[WC] BiSbSe3, atomically thin sheet (remark: doubtful): ionization potential = 5.91 eV
[WC] SnO, atomically thin sheet, -1% uniaxial strain along a shortest lattice vector: ionization potential = 5.33 eV
[GGA-PBEsol] MoWSe4, atomically thin sheet, +1.5% uniaxial strain in its plane, at right angles to a shortest lattice vector, other dimensions held: ionization potential = 5.28 eV
[GGA-PBEsol] LiBiCl4, sheet, +1.5% biaxial strain in its plane: ionization potential = 7.56 eV
[GGA-PBEsol] CrOBr, sheet: ionization potential = 5.14 eV
[GGA-PBE] SnS2, atomically thin sheet: ionization potential = 6.81 eV
[HSE] HfS2, sheet: ionization potential = 6.83 eV
[HSE06+D3(BJ)] BiTeCl, atomically thin sheet, -1.6% uniaxial strain along a shortest lattice vector (remark: doubtful): ionization potential = 6.23 eV
[HSEsol] In4TeS3, atomically thin sheet, +1% biaxial strain in its plane (remark: doubtful): ionization potential = 6.13 eV
[GGA-PBE] VS2, atomically thin sheet, +0.75% uniaxial strain along a shortest lattice vector: ionization potential = 5.86 eV
[LDA] BN, sheet, -1.5% biaxial strain in its plane: ionization potential = 6.16 eV
[GGA-PBEsol] Sc2SbAsSe3Te3, atomically thin sheet (remark: doubtful): ionization potential = 5.08 eV
[GGA-PBE] InSb3Se4Te2, atomically thin sheet, on the lattice of BiSb3Se4Te2 (remark: doubtful): ionization potential = 5.37 eV
[HSE] WSe2, atomically thin sheet: ionization potential = 5.48 eV
[rSCAN] ScSbSe2Te, atomically thin sheet (remark: doubtful): ionization potential = 6.35 eV
[GGA-PBEsol] WSeS, atomically thin sheet (remark: doubtful): ionization potential = 5.30 eV
[PBE+D2] Sb2STe2, atomically thin sheet, +0.75% biaxial strain in its plane (remark: doubtful): ionization potential = 5.78 eV
[GGA-PBEsol] AuHO2, atomically thin sheet (remark: doubtful): ionization potential = 6.44 eV
[SCAN] GaN, atomically thin sheet: ionization potential = 5.57 eV
[HSE06@PBE] BiSbTe3, sheet, +1% biaxial strain in its plane (remark: doubtful): ionization potential = 5.37 eV
[HSE] Zr2Hf2Se4Te3S, atomically thin sheet, +1% uniaxial strain along a shortest lattice vector (remark: doubtful: the step to a band edge, which was taken from another method's bands, may not hold here): ionization potential = 5.16 eV
[GGA-PBEsol] SrPbPBr, sheet (remark: doubtful): ionization potential = 6.12 eV
[r2SCAN+rVV10] WTe2, atomically thin sheet, +0.8% uniaxial strain in its plane, at right angles to a shortest lattice vector: ionization potential = 4.89 eV
[AM05] PtS2, atomically thin sheet: ionization potential = 6.25 eV